{"compound": "trigonal Mg3RhPt2", "space_group": "P-3m1", "system": "zinc replacing magnesium (next to 4 Pt and 4 Rh), 1-in-24 replacement", "method": "r2SCAN", "lattice constant a [Å]": 4.397, "lattice constant c [Å]": 10.76, "mean distance from the doped site to its 8 nearest neighbours [Å]": 2.656, "change in volume per atom [%]": -0.441}
{"compound": "trigonal Al4P3As", "space_group": "P3m1", "system": "(11-20) slab, thickness t = 3.9 Å", "method": "HSE06", "computed smallest direct gap [eV]": 3.150}